Calculations on fluorine on the oxygen site paired with yttrium on the hafnium site in HfO2 [Pca21, #29] (lowest-energy structure taken separately for each charge) with r²SCAN (remark: the supercell may bias an open shell's anisotropy; not checked against measurements) yield a lowest principal value of the elastic dipole (positive if it expands the crystal) (charge +1, Fermi level at the valence band top) of 6.7 eV, a middle principal value of the elastic dipole (positive if it expands the crystal) (charge +1, Fermi level at the valence band top) of 9.0 eV and a highest principal value of the elastic dipole (positive if it expands the crystal) (charge +1, Fermi level at the valence band top) of 15.4 eV.
Calculations on the reaction Sc(CH3NCH2)(N(CH3)2)2* → Sc(N(CH3)2)2* + CH3NCH2* on Sc/Si-terminated ScSi(010) (axes c < a < b) with r2SCAN+rVV10//rev-vdW-DF2 (remark: this method puts whole depositions too far uphill) yield a reaction energy (each species adsorbed separately) of 1.68 eV.
Calculations on an O atom (bonded to 1 Ga and 3 Zn; 3.87 Å from the defect) at an O vacancy holding one H (charge +1; as H on metal; the missing O was bonded to 2 Ga and 1 Zn; nearest metals Ga at 1.5 Å, Ga at 2.1 Å, Zn at 2.3 Å, Ga at 3.3 Å and Ga at 3.4 Å) in amorphous ternary oxide containing gallium and zinc in a mole ratio of 1 to 1 with LAK on r2SCAN geometries (remark: such values missed their lab check; a learned potential made the glass; the sign means little, as η is near 1) yield a quadrupole coupling C_Q of ¹⁷O of -2.61 MHz.
Calculations on Cl on C's site next to Ti on Si's site in 4H-SiC [P63mc] (4H polytype, charge +1, spin 1, on the quasi-cubic site of C and the quasi-cubic site of Si, about Cs symmetry, nucleus: Ti with 4 C at 1.96 to 2.38 Å, 1 Cl at 2.41 Å and 1 Si at 2.63 Å, part of the defect and with the most spin) with PBEsol on HSE06 geometries (remark: transition-metal guests' couplings missed their lab check; the ground state is unsure; much of the isotropic part may be the PAW potential's error; the orbital term is left out, and may be large) yield an isotropic ⁴⁷Ti hyperfine coupling a of 11.8 MHz.